{"formula": "Ge2STe", "sg": "No. 8", "case": "ε_biax = +1% in the (001) plane", "xc": "PBEsol", "out-of-plane strain normal to (001) [%]": -0.786}
{"formula": "RbK2ReO4", "sg": "I-4", "case": "-1.6% biaxial strain in the (001) plane", "xc": "HSE06", "out-of-plane strain normal to (001) [%]": 2.800}
{"formula": "V2LuYSe8", "sg": "No. 82", "case": "ε_biax = +0.75% in the (001) plane", "xc": "r²SCAN", "out-of-plane strain normal to (001) [%]": -0.879}
{"formula": "Co2B", "sg": "No. 140", "case": "ε_biax = -0.8% in the (001) plane", "xc": "r²SCAN", "out-of-plane strain normal to (001) [%]": 0.770}
{"formula": "VK3O4", "sg": "No. 121", "case": "ε_biax = +2% in the (001) plane", "xc": "r²SCAN", "out-of-plane strain normal to (001) [%]": -3.168}
{"formula": "Mo5V3", "sg": "No. 123", "case": "ε_biax = -1.5% in the (001) plane", "xc": "r²SCAN", "out-of-plane strain normal to (001) [%]": 1.073}
{"formula": "NaHS", "sg": "I4/m", "case": "+2.4% biaxial strain in the (001) plane", "xc": "r²SCAN", "out-of-plane strain normal to (001) [%]": -0.253}
{"formula": "PbZnAg2S4", "sg": "No. 82", "case": "ε_biax = -1% in the (001) plane", "xc": "r²SCAN", "out-of-plane strain normal to (001) [%]": 1.516}